DFT results

compound, space group, case, functional, remark, result
"tetragonal (P42/nmc) HfO2 with Si on 6.25% of the cation sites, with the dopants filling adjacent cation planes in turn, normal to the polar phase's c axis", -, "stress-free, Hf30Si2O64 cell", PBEsol, "the same calculation in r2SCAN+rVV10 missed its lab check; the tetragonal cell is distorted, and is tetragonal only on average; the cell is held, and may deform if free; linear only in small fields", "orientationally averaged static dielectric constant, clamped cell 38.2; minimum principal static dielectric constant (clamped, constant strain) 20.7; intermediate principal low-frequency dielectric constant at constant strain, ionic plus electronic 39.1; greatest principal value of the static relative permittivity tensor at zero strain change 54.9"
Si₀.₅Ge₀.₅(100)-(2×1) slab with every dimer atom bonded to a single F, -, "etch step (*Si)2(*SiF)GeF + F(g) → (*Si)2GeF2 + *SiF• (F• breaking the Ge-Si dimer bond, from the Ge side), at a site where one Ge atom starts bonded to F at 1.74, Si at 2.40, Si at 2.41, Si at 2.46 Å, 1.22 nm² cell", r2SCAN+rVV10, one random arrangement of the alloy, "length of the Ge–F bond formed in the reaction, in the product geometry 1.74 Å"
an extra Ir atom in amorphous SiO2, -, "charge 0, mean over cells", DD-PBE0 on r2SCAN geometries, not checked against measurements; a learned potential made the glass, barrier to diffuse 10 Å from its lowest-energy site 2.26 eV
ZrNiAl, P-62m, r2SCAN structure, LAK, -, "specific Sharvin conductance, (0001) plane 0.580 ×10¹⁵ S/m²; specific Sharvin conductance, (101̄0) plane 0.108 ×10¹⁵ S/m²; specific Sharvin conductance, (112̄0) plane 0.108 ×10¹⁵ S/m²; specific Sharvin conductance, (101̄1) plane 0.503 ×10¹⁵ S/m²"